Simulation summary

When Ba3Ti2O7 in Fmm2, no. 42 (-2.25% uniaxial strain along [010], other dimensions held) is calculated with PBEsol, the energy difference ΔE with respect to the unstrained lattice is 5.115 meV/atom and the uniaxial stress σ (positive in tension) is -5.465 GPa.